Simulation summary

The reaction Ge-O + H2 → Ge-H + H-O of one molecule with one Ge-O bond in amorphous-phase GeO₂ (at one 1.77 Å bond picked for a low transition state and for a low product, with the attacked Ge bonded to 4 O, and the leaving O to 2 Ge at an angle of 114° to the bond, with the molecule beside it, before it reacts) was studied in r²SCAN+rVV10 (remark: a learned potential made the glass), where its Ge–O distance (attacked atom to leaving atom) equals 1.78 Å, its r(Ge_attacked–H_mol) for the molecule's attacking atom equals 2.86 Å, its distance between the attacking H of the molecule and the transferred H equals 0.75 Å and its distance between the leaving O and the transferred H equals 2.38 Å.